Simulation summary

Fe2TiCl8 (C2/m) | r2SCAN+U+rVV10 | E(VB) − E(VB−1) in the spin channel of the valence-band maximum 0.00 eV
AlCrW2O8 (P2/c) | r2SCAN+U | E(VB) − E(VB−1) in the spin channel of the valence-band maximum 0.01 eV
Ba3TmRu2O9 (P63/mmc) | r²SCAN | E(VB) − E(VB−1) in the spin channel of the valence-band maximum 0.10 eV
Ag2Cr3TaS8 (R-3m) | r²SCAN | E(VB) − E(VB−1) in the spin channel of the valence-band maximum 0.20 eV
Cu2(AsO4)Cl (P21/m) | r²SCAN | E(VB) − E(VB−1) in the spin channel of the valence-band maximum 0.00 eV
CsNaFe2Br8 (P-1) | r2SCAN+U+rVV10 | E(VB) − E(VB−1) in the spin channel of the valence-band maximum 0.03 eV
MgCrP2O7 (P21/c) | r2SCAN+U | E(VB) − E(VB−1) in the spin channel of the valence-band maximum 0.00 eV
CsRbMnCl4 (P21/m) | r2SCAN+U+rVV10 | E(VB) − E(VB−1) in the spin channel of the valence-band maximum 0.19 eV
CuNiGe2O6 (C2/c) | r2SCAN+U | E(VB) − E(VB−1) in the spin channel of the valence-band maximum 0.00 eV
Cs2ReIBr5 (I4mm) | r2SCAN+rVV10 | E(VB) − E(VB−1) in the spin channel of the valence-band maximum 0.00 eV
Hg2PaBr4 (C2/m) | r2SCAN+rVV10 | E(VB) − E(VB−1) in the spin channel of the valence-band maximum 0.10 eV
weberite-type Gd3NbO7 (C2221) | r²SCAN | E(VB) − E(VB−1) in the spin channel of the valence-band maximum 0.03 eV